First-principles data

the study of doping limits (r2SCAN, against HSE06's band edges) predicts that lanthanum(III) molybdate [C2/c, monoclinic] has a p-type pinning energy relative to the VBM of 2.53 eV.
the study of doping limits (r2SCAN+rVV10, against HSE06's band edges) predicts that CsAlTe2 [I-42d, tetragonal] has a p-type pinning energy relative to the VBM of -0.26 eV and an n-type doping limit below the conduction band minimum of 0.63 eV.
the study of doping limits (r2SCAN, against HSE06's band edges) predicts that ordered K0.5Na0.5TaO3 [R3m, rhombohedral] has a p-type pinning energy relative to the VBM of 1.06 eV.
the study of doping limits (r2SCAN, against HSE06's band edges) predicts that Sr2ZnO2Se [R3m, rhombohedral] has a p-type pinning energy relative to the VBM of 0.42 eV.
the study of doping limits (r2SCAN+rVV10, against HSE06's band edges) gives Li3SiSe4 [P-1, triclinic] a p-type pinning energy relative to the VBM of 0.35 eV.
the study of doping limits (r2SCAN, against HSE06's band edges) gives ordered Sn0.5Ge0.25Si0.25 [I-42d, tetragonal] a p-type pinning energy relative to the VBM of -1.12 eV and a lower of the n-type and p-type doping limits of -1.12 eV.
the study of doping limits (r2SCAN, against HSE06's band edges) predicts that bismuth antimonate [P2/c, monoclinic] has a p-type pinning energy relative to the VBM of 0.75 eV and an n-type doping limit below the conduction band minimum of 0.54 eV.
the study of doping limits (r2SCAN, against HSE06's band edges) predicts that ordered Mg0.5Zn0.5O [I41/amd, tetragonal] has a p-type pinning energy relative to the VBM of 0.02 eV and an n-type doping limit below the conduction band minimum of 0.49 eV.
the study of doping limits (r2SCAN+rVV10, against HSE06's band edges) gives CsZn4Ga3Al2Te3Se9 [P1] a p-type pinning energy relative to the VBM of 1.06 eV, an n-type doping limit below the conduction band minimum of 1.19 eV and a lower of the n-type and p-type doping limits of 1.06 eV.
the study of doping limits (r2SCAN, against HSE06's band edges) predicts that Na3AuO3 [P42/mnm, tetragonal] has a p-type pinning energy relative to the VBM of 0.47 eV and an n-type doping limit below the conduction band minimum of 0.66 eV.
the study of doping limits (r2SCAN+rVV10, against HSE06's band edges) gives ordered In0.25Ga0.75Sb0.5As0.5 [C2, monoclinic] a p-type pinning energy relative to the VBM of -0.78 eV and an n-type doping limit below the conduction band minimum of -0.46 eV.
the study of doping limits (r2SCAN, against HSE06's band edges) gives Tb(SH)3 [P63/m] a p-type pinning energy relative to the VBM of 0.25 eV.
the study of doping limits (r2SCAN+rVV10, against HSE06's band edges) predicts that Mg3Cd3Zn2S8 [R3m] has a p-type pinning energy relative to the VBM of 0.08 eV and an n-type doping limit below the conduction band minimum of -0.21 eV.
the study of doping limits (r2SCAN+rVV10, against HSE06's band edges) gives cadmium carbodiimide [R-3m, rhombohedral] a p-type pinning energy relative to the VBM of 0.35 eV and an n-type doping limit below the conduction band minimum of 0.96 eV.
the study of doping limits (r2SCAN, against HSE06's band edges) gives CaIn2I4 [Pnma] a p-type pinning energy relative to the VBM of 0.43 eV, an n-type doping limit below the conduction band minimum of 1.29 eV and a lower of the n-type and p-type doping limits of 0.43 eV.
the study of doping limits (r2SCAN, against HSE06's band edges) predicts that CaIn2O4 [P4122] has a p-type pinning energy relative to the VBM of 2.33 eV and an n-type doping limit below the conduction band minimum of -0.63 eV.
the study of doping limits (r2SCAN+rVV10, against HSE06's band edges) gives Ga3AsS3 [Cm, monoclinic] a p-type pinning energy relative to the VBM of 0.90 eV, an n-type doping limit below the conduction band minimum of 0.34 eV and a lower of the n-type and p-type doping limits of 0.34 eV.
the study of doping limits (r2SCAN+rVV10, against HSE06's band edges) gives ordered In0.875Al0.125As [P213, cubic] a p-type pinning energy relative to the VBM of -0.43 eV and an n-type doping limit below the conduction band minimum of -0.98 eV.
the study of doping limits (r2SCAN+rVV10, against HSE06's band edges) gives SrLaInSeS3 [Pnma] a p-type pinning energy relative to the VBM of 1.05 eV, an n-type doping limit below the conduction band minimum of 0.53 eV and a lower of the n-type and p-type doping limits of 0.53 eV.
the study of doping limits (r2SCAN, against HSE06's band edges) predicts that tetragonal thallium indium selenide [I4/mcm, tetragonal] has a p-type pinning energy relative to the VBM of -0.46 eV and an n-type doping limit below the conduction band minimum of -0.09 eV.
the study of doping limits (r2SCAN, against HSE06's band edges) gives LiNbO3-type zinc tin trioxide [R3c, rhombohedral] a p-type pinning energy relative to the VBM of 1.83 eV and an n-type doping limit below the conduction band minimum of -0.82 eV.
the study of doping limits (r2SCAN+rVV10, against HSE06's band edges) predicts that Na2Cu2MgSi2Se6 [C2, monoclinic] has a p-type pinning energy relative to the VBM of 0.67 eV, an n-type doping limit below the conduction band minimum of 1.51 eV and a lower of the n-type and p-type doping limits of 0.67 eV.
the study of doping limits (r2SCAN, against HSE06's band edges) gives Be3Nb2N4 [P63/mmc] a p-type pinning energy relative to the VBM of -0.49 eV and an n-type doping limit below the conduction band minimum of 1.13 eV.
the study of doping limits (r2SCAN, against HSE06's band edges) gives ScZnPO [R-3m, rhombohedral] a p-type pinning energy relative to the VBM of -0.29 eV and an n-type doping limit below the conduction band minimum of 0.64 eV.